{"formula": "trigonal Nb2N", "sg": "No. 162", "case": "O interstitial, energetically preferred site, O with 6 Nb and 2 N neighbors", "xc": "r²SCAN", "shortest O-Nb distance [Å]": 2.21, "shortest O-N distance [Å]": 2.61, "distance of O from the nearest ideal Nb site [Å]": 2.17}